Simulation summary

Calculations on substitutional Ag (Mo site) at the mixed-character 1/2⟨111⟩ dislocation with 71° between line and Burgers vector in molybdenum (Im$\bar{3}$m) (Burgers vector b = 1/2⟨111⟩, ξ = ⟨111⟩, glide on (110), linear defect density of 1 per 8.1 Å) with DFT (PBEsol) yield a distance from Ag to its nearest atom (at the core) of 2.69 Å, a Löwdin charge of Ag (at the core) of 0.51 e, a distance of its best site from the core's centre of 2.2 Å and an excess Voronoi volume of its best site in the clean core of 12.4 %.